First-principles data

r2SCAN+rVV10 predicts that NHMe2/Rh(111) (bare surface) (molecularly adsorbed at 1.01 per nm²) has a shortest bond from adsorbate N to surface Rh of 2.15 Å and a largest change in C-N bond length on adsorption of 0.022 Å.